Calculated properties

| crystal | space group | method | remark | energy per atom referenced to the Pm-3m structure [meV atom⁻¹] |
|---|---|---|---|---|
| Sn | Imma | GFN1-xTB (tight binding) | doubtful | -344.4 |